DFT results

Q: What does ωB97M-V//ωB97X-D3(BJ) give for the gas-phase ion-pair formation e⁻ + AlMe2I → AlMeI⁺ + CH3⁻ + e⁻ (remark: not checked against measurements)?
A: The 0 K thermochemical threshold energy is 10.13 eV.

Task: estimate the DFT-PBEsol result for theta-phase CuAl$_2$, (101)[010] symmetric tilt GB, Ag on Al site (solute coverage of one atom per 0.92 nm²) (remark: not checked against measurements; a lower structure of the clean boundary exists).
Answer: solute segregation energy to the energetically preferred site from a substitutional site in bulk CuAl$_2$ (negative if bound) -0.22 eV

Q: What does B2GP-PLYP-D3(BJ)//ωB97X-D3(BJ) give for the gas-phase electron-impact dissociative ionization AsHF + e⁻ → H⁺ + AsF + 2e⁻ (remark: not checked against measurements)?
A: The 0 K thermochemical threshold energy is 16.28 eV.

Q: What does r²SCAN + a wind-force scattering model give for the migration of a substitutional Ta impurity atom into a neighboring V_Ru in Ru [P6$_3$/mmc] (2.7 Å hop along (1, 1, 0) in fractional coordinates) (remark: this method missed its lab check; its sign is often wrong in transition metals)?
A: The electromigration wind-force coefficient K, Z*$_{wind}$ × ρ, with j parallel to the jump vector (negative = force in the direction of electron flow) is 104 micro-ohm cm.

Task: estimate the PBEsol on r²SCAN+rVV10 geometries result for a free-standing (010) film of 6 cation layers cut from polar orthorhombic (Pca21) Hf0.5Zr0.5O2 (polar axis c, Hf and Zr in alternate planes, at -1.5% biaxial strain, bare) (remark: not checked against measurements).
Answer: E$_{surf}$ (mean of both faces, relative to the equally strained crystal) 1.88 J m⁻², energy relative to the unstrained bulk monoclinic (P21/c) phase 575.0 meV per cation, excess energy of the equally strained parent bulk over the zero-strain bulk monoclinic polymorph (P21/c) 71.2 meV per cation and absolute vacuum-level difference between the two surfaces 0.00 eV

Q: What does ωB97M-V//ωB97X-D3(BJ) give for the gas-phase dissociation Ni(OMe)2⁻ → Ni(OMe) + OCH3⁻ (remark: not checked against measurements)?
A: The 0 K dissociation energy is 3.66 eV.

Task: estimate the r²SCAN-D4//ωB97X-D3(BJ) result for the gas-phase ligand exchange SiH2Cl2 + Al(N(CH3)2)3 → SiHCl2N(CH3)2 + AlH(N(CH3)2)2 (remark: not checked against measurements; a lower saddle may exist).
Answer: TS enthalpy at 298 K relative to separated reactants (singlet pathway, step 1 of 2) -9.9 kJ mol⁻¹

Q: What does rev-vdW-DF2 give for the band of the up-and-down vibration of H bonded to three Mo (mixed with the in-plane vibration of H bonded to three Mo; one mode per cell) at the reacting site before the step Cl* + H* → HCl (earlier: HCl dissociates at a bond to H) on clean Mo(110) surface (in-plane cell area of 1.1 nm²) (remark: such values missed their lab check in r2SCAN+rVV10)?
A: The band position (harmonic approximation) is 1122 cm^-1.

Task: estimate the hybrid DFT (HSE06) result for C on O's site in HfO2 [Pca21] (charge -1, spin 1/2, on the O site with 4 Hf at a mean 2.18 Å, about C1 symmetry, nucleus: O with 4 Hf at 2.12 to 2.26 Å, 2.53 Å from the atom with the most spin) (remark: the electron may be partly the host's own).
Answer: spin-up minus spin-down p occupation in the atom's PAW sphere 0.050 electrons

Q: What does ωB97M-V/C-PCM//B3LYP-D4 give for Ga-Sb bond oxidation in an aqueous medium with H$_2$O$_2$ as the oxidizing agent (GaSb represented by a Ga(OH)$_2$(H$_2$O)-SbH$_2$ cluster) (1 M etchant, 3 extra explicit solvent waters, competing path to the lowest found, oxidation in multiple steps) (remark: this method missed its lab check; a closed shell was kept, though an open one is lower; probably too high, as this functional overestimates saddles with a long O-O bond; the metal has fewer neighbors than in many solids, so may react far more easily than its film; the metal may hold too few waters; ωB97M-V's barriers on metals are below measured ones)?
A: The ΔG‡ at 25 °C (maximum rise in G from the reactants or any prior minimum) is 126.0 kJ mol⁻¹.

Q: What does rev-vdW-DF2 on r²SCAN+rVV10 geometries give for the reaction Si-C + NH3 → Si-NH2 + H-C of one molecule with one Si-C bond in amorphous SiBCN with 8% H (modelled as Si28B24N54C8H10) (at the bond with the lowest transition state found) (remark: barely checked against measurements; the glass is a bond-switching model; this glass's gap and easiest reactions may be those of defects; probably about 0.2 eV too low, to judge by coupled cluster on molecules; the attacked bond doesn't fully break)?
A: The activation energy relative to the molecule's lowest-energy state next to the bond is 1.39 eV.

Task: estimate the HSE06 on r²SCAN geometries result for a Zn atom (bonded to 4 O; 3.64 Å from the defect) at an O vacancy holding two H (charge 0; as two H on metals; the missing O was bonded to 1 In and 3 Zn; nearest metals Zn at 1.9 Å, Zn at 2.1 Å, Zn at 2.2 Å, In at 2.3 Å and Zn at 3.0 Å) in amorphous indium zinc oxide with an atomic In:Zn ratio of 1:3 (remark: such values missed their lab check; a learned potential made the glass; the sign means little, as η is near 1).
Answer: nuclear quadrupole coupling constant C_Q of ⁶⁷Zn -18.1 MHz

Task: estimate the r²SCAN+rVV10 result for single Mo atom on freestanding 1T-HfSe$_2$ monolayer with two Se vacancies at nearest sites on opposite faces (at its adsorption site) (remark: this method missed its lab check).
Answer: magnitude of z relative to the sheet midplane 1.80 Å

Task: estimate the LAK on r²SCAN geometries result for an O atom (bonded to 1 In, 1 Ga and 1 Zn; 3.37 Å from the defect) at interstitial H (charge -1; as H on metal; nearest metals In at 1.8 Å, Ga at 2.7 Å, Zn at 2.8 Å, Ga at 3.1 Å and In at 3.3 Å) in InGaZnO$_4$ in a low-density amorphous state at 4.75 g/cm³ (remark: such values missed their lab check; a learned potential made the glass; usually not the lowest form at this charge).
Answer: ¹⁷O quadrupolar coupling constant C_Q 4.47 MHz

Task: estimate the a collision-limit estimate on ωB97M-V//PBE0-D3(BJ) result for the gas-phase reaction GaH2F → GaHF + H (remark: not checked against measurements).
Answer: log10 k$_∞$ (s⁻¹), upper bound, 200 °C -19.3, log10 k$_∞$ (s⁻¹), upper bound, 300 °C -13.0 and log10 k$_∞$ (s⁻¹), upper bound, 400 °C -8.5

Q: What does DFT (r2SCAN) give for a stack of monoclinic HfO2(010) between W(110) electrodes with 5.6 more O per nm² (interface-2) (remark: one small model of the interface; the same calculation in HSE06 failed its lab check)?
A: The electron Schottky barrier height at the metal/oxide interface is 1.51 eV.

Q: What does transition-state theory on optB88-vdW//r²SCAN+rVV10 give for the reaction [C4H10O2Si]H* + RuO4 → [C4H10O2Si]ORuO2(OH)* at a full inhibitor layer of butyltrihydroxysilane (bound by Si(nBu)(OH)3 + H* → SiC4H11O2* + H2O; 2.8 per nm²), less one molecule per cell, on amorphous SiO2 with 4.1 OH per nm² (1.45 nm² cell, gas at 10 Pa) (remark: not checked against measurements; an unconfirmed saddle; one patch of a glass that a learned potential made; the slab has a lower form; with estimated vibrations)?
A: The Arrhenius activation energy for reaction from the adsorbed state (250 °C) is 1.05 eV, the log10 k$_{fwd}$ (k$_{fwd}$ in s⁻¹, adsorbed reactant) at 250 °C is 1.5, the log10 of the backward rate constant (s⁻¹) at 250 °C is -3.5 and the log10 of the reaction probability at 250 °C is -7.9.

Task: estimate the RPBE//rev-vdW-DF2 result for the surface reaction CH$_3$CNCH$_2$* → CH$_3$CNCH* + H* on the Ni-terminated δ-Ni$_2$Si(100) surface (axes b < a < c).
Answer: transition-state energy relative to the adsorbed reactant 0.87 eV

Task: estimate the RPBE on rescaled r²SCAN geometries result for He migration by the interstitial mechanism in NiSi [Pnma] (on the way He takes a site of Si and pushes that atom out) (remark: not checked against measurements).
Answer: E$_m$ along [010] (no ZPE) 0.84 eV and ZPE-corrected migration barrier in the [010] direction (ZPE from r2SCAN) 0.79 eV

Task: estimate the r²SCAN+rVV10 result for the reaction pyridine → C5H4N* + H* (by C-H scission, with the H going to the surface's N) on bare TiN(100) (1.16 nm² cell) (remark: this method missed its lab check on barriers; its electronic state is in doubt).
Answer: E$_{TS}$ − E$_{IS}$, with the adsorbed state as initial state (IS) 1.40 eV and apparent barrier (transition state vs. separated reactants) 0.07 eV

Q: What does optB88-vdW//rev-vdW-DF2 give for the surface reaction Ta(NH$_3$)F$_3$(a) → Ta(NH$_3$)F$_2$(a) + F(a) on the N termination of ε-TaN(10$\bar{1}$1) (remark: the same calculation in rev-vdW-DF2 missed its lab check; the barrier may be too low, as DFT didn't follow the whole path)?
A: The transition-state energy relative to the adsorbed reactant is 0.18 eV.

Q: What does PBE0-D3(BJ) give for the gas-phase reaction BMe2(StBu) → BMe2(SH) + Me2C=CH2?
A: The size of the imaginary frequency along the reaction coordinate at the transition state is 684 cm^-1, the d(C-H) of the breaking bond in the transition state is 1.217 Å, the d(S-C) of the breaking bond in the transition state is 2.859 Å and the r‡(S···H), forming is 1.884 Å.

Q: What does HSE06 on r²SCAN geometries give for a Ga atom (bonded to 4 O; 3.45 Å from the defect) at an O vacancy holding one H (charge -1; as H on metal; the missing O was bonded to 2 In and 1 Zn; nearest metals In at 1.7 Å, In at 2.1 Å, Zn at 2.1 Å, In at 3.4 Å and In at 3.5 Å) in amorphous oxide with a metal composition of In:Ga:Zn = 4:2:3 (remark: such values missed their lab check; a learned potential made the glass; metals trap two of the electrons, and in HSE06 such forms are almost never as stable as charge +1)?
A: The quadrupole interaction constant C_Q of the ⁷¹Ga nucleus is -10.2 MHz.

Q: What does rev-vdW-DF2//r²SCAN+rVV10 give for H2O adsorbed on a full inhibitor layer of butylphosphonic acid (bound by BuPO3H2 → PC4H10O3* + ½ H2; 5.4 per nm²) on clean Cu(111) surface (A = 1.48 nm² per cell) (remark: r2SCAN+rVV10 missed its lab check on layers' densities and losses; includes a rearrangement of the surface)?
A: The energy change on adsorption of the intact molecule (negative if bound) is 0.06 eV.

Q: What does LC-ωPBE-D3(BJ)/SMD//B3LYP-D4 give for the aqueous oxidation of the Si-Si bond of SiH2(SiH3)-SiH3 (a cluster model of silicon) by H2O2 with F⁻ (+3 explicit H2O, [preassociated etchant] = 1 M, stepwise oxidation) (remark: this method missed its lab check)?
A: The ΔG‡ at 25 °C (maximum rise in G from the reactants or any prior minimum) is 129.8 kJ mol⁻¹ and the log₁₀(k$_{TST}$/s⁻¹) per bond (25 °C, [preassociated etchant] = 1 M) is -10.0.

Q: What does DFT (r2SCAN) give for an In atom (bonded to 6 O; 4.00 Å from the defect) at interstitial H (charge -1; as H on metal; nearest metals Ga at 1.6 Å, In at 2.7 Å, Zn at 2.8 Å, In at 3.1 Å and Ga at 3.5 Å) in amorphous oxide with a metal composition of In:Ga:Zn = 2:2:1 (remark: such values missed their lab check, which had only other elements; a learned potential made the glass; usually not the lowest form at this charge; includes a lasting rearrangement of the glass)?
A: The C_Q (e²qQ/h) of ¹¹⁵In is 241 MHz and the quadrupole asymmetry parameter η is 0.82.

Task: estimate the DFT-PBEsol result for vacancy-compensated Sr-doped Pca2₁ ZrO$_2$, Sr on 6.25% of cation sites and vacancies on 3.12% of O sites ((001)-oriented film, ε = 0% (biaxial), one Zr$_{30}$Sr$_2$O$_{62}$ special quasirandom structure, monodomain, x1 along the long cell axis, x3 along P referenced to fluorite) (remark: not checked against measurements).
Answer: d$_{33}$,f along the film normal -4.42 pm/V

Q: What does rev-vdW-DF2 on r²SCAN+rVV10 geometries give for a lone Na atom on a free-standing graphene membrane with a 21.8° tilt grain boundary consisting of pentagons and heptagons (remark: not checked against measurements)?
A: The permeation barrier across the sheet, referenced to the landing site is 9.64 eV.

Q: What does scalar-relativistic ωB97M-V give for the O + Tl system (two neutral atoms in free space) (state: lowest found, energy reference: free atoms) (remark: not checked against measurements; lacks spin-orbit coupling, which matters here)?
A: The interaction potential at an internuclear distance of 0.8 Å is 195.9 eV, the interaction potential at an internuclear distance of 0.9 Å is 120.0 eV, the interaction potential at an internuclear distance of 1 Å is 74.15 eV, the interaction potential at an internuclear distance of 1.1 Å is 44.93 eV, the interaction potential at an internuclear distance of 1.2 Å is 26.21 eV and the interaction potential at an internuclear distance of 1.3 Å is 14.35 eV.

Task: estimate the one-shot HSE06 on r²SCAN+rVV10 orbitals and geometries result for a free-standing (111) film of 5 cation layers cut from polar orthorhombic (Pca21) ZrO2 (polar axis c, with 2 H2O taken up on each face per 46 Å² cell) (remark: not checked against measurements).
Answer: ΔE$_{bulk}$ of the parent phase relative to the m-phase (P21/c) 62.4 meV per cation

Q: What does ωB97M-V//ωB97X-D3(BJ) give for gaseous ScFCl2 (name: dichlorofluoroscandium) (remark: not checked against measurements)?
A: The ionisation energy (vertical) is 11.83 eV, the adiabatic IP is 10.90 eV, the vertical electron affinity is 1.32 eV, the adiabatic electron affinity E$_{ea}$ is 1.60 eV and the E(neutral) − E(anion) at the anion's equilibrium geometry is 1.86 eV.

Task: estimate the DFT (r2SCAN) result for an O atom (of a hydroxyl; neighbours Zn at 2.03 Å (which has 4 O), Zn at 2.05 Å (4 O), Zn at 2.17 Å (3 O); H at 0.966 Å; 0.97 Å from the defect) at an O vacancy holding two H (charge +2; as one H on metal and a hydroxyl; the missing O was bonded to 1 In, 2 Ga and 1 Zn; nearest metals Zn at 1.8 Å, In at 2.0 Å, Ga at 2.4 Å, Ga at 2.8 Å and Ga at 3.2 Å) in amorphous oxide with a metal composition of In:Ga:Zn = 1:2:1 (remark: not checked against measurements; a learned potential made the glass; includes a lasting rearrangement of the glass; without the cell's charged background, about 0.2 eV higher per unit of positive charge; with the core hole its sign may differ).
Answer: initial-state O 1s core-level binding energy shift relative to the O average in the defect-free film 1.38 eV and O 1s BE shift (initial state only, same atom, defective minus pristine) 2.10 eV